crystal; theory; result
Se diffusion in a-SiO2 via the Si⁴⁺–O–Al path with Al replacing Si⁴⁺ (model B, across 2, ∠Si–O–Si = 117°); PET-MAD (a learned potential); "formation energy relative to the atom in crystalline Si 1.32 eV; energy change in the hop -0.597 eV"
B-for-Si substitution at plane 4, site 2 (4-fold coordinated by Si) in a-Hf0.50Si0.50-on-Si contact sample 1; PET-MAD (a learned potential, unrelaxed); segregation energy from the bulk 0.0192 eV
B hopping along O-Si⁴⁺-O at a Si(111)/SiO2 interface, model E (around 10: Si-O-Si 135° and 172°); HSE; "formation energy relative to the atom in crystalline Si 3.01 eV; energy change in the hop -0.447 eV; migration barrier 0.803 eV"
Σ5(310) GB in Cu with interstitial S at site 1; PET-MAD (a learned potential, grain ang: 18, relaxed ang: 13); "segregation energy per defect -0.664 eV; boundary energy 0.42 J/m²; excess volume 1.07 Å"
Σ = 5 (310) CSL boundary in Mo containing a monovacancy at the site of large atomic volume; PET-MAD (a learned potential); "segregation energy per defect -2.64 eV; boundary energy 1.64 J/m²; excess volume 0.205 Å"
(10-11) ruthenium grain boundary with one atom removed from a large-volume site and one from a small-volume site per 3-fold cell; PET-MAD (a learned potential); "segregation energy per defect -0.0331 eV; boundary energy 2.20 J/m²; excess volume 0.561 Å"
As migration along the Si⁰–Si²⁺–O path at the Si(111)/SiO2 interface under -7.0% strain (model A, entry 20, Si–Si distance 2.39 Å, Si–O–Si angle 135°); PET-MAD (a learned potential); "formation energy relative to the atom in crystalline Si 2.71 eV; energy change in the hop 1.15 eV"
Al_Ge at the a-Ti0.50(Si,Ge)0.50/Si0.5Ge0.5 contact (plane 5, site 3, 3 Ge + 1 Si neighbours, sample 9); HSE06+SOC; "segregation energy from the bulk -0.474 eV; shift of the electron barrier 1.07 eV"
Σ = 5 (310) tungsten grain boundary with silicon segregated to the tight substitutional site; r2SCAN (on a learned potential's structure); specific resistance 2.040 fΩ m²
Ga-for-Si substitution at plane 4, site 1 (4-fold coordinated by Si) in a-Ti0.50Si0.50-on-Si contact sample 3; HSE06+SOC; "segregation energy from the bulk -1.10 eV; shift of the electron barrier 0.660 eV"
O2 on Os(0001), with oxygen at 3/8 ML, beside the pair; the mean of r2SCAN and BEEF-vdW; "O2 dissociation barrier 0.00 eV; O2 dissociative adsorption energy -3.52 eV; work function before O2 arrives 5.70 eV"
(11-21) boundary between ruthenium grains with O inserted in cavity 1 and S in cavity 2; PET-MAD (a learned potential); "segregation energy per defect 0.0776 eV; boundary energy 0.799 J/m²; excess volume 0.995 Å"